Calculated properties

| compound | symmetry | system | method | work function φ [eV] |
|---|---|---|---|---|
| S2 Sb1 Te3 Y6 | C2/m | (010) slab, 18.5 Å slab | vdW-DF3-opt2 | 3.2 |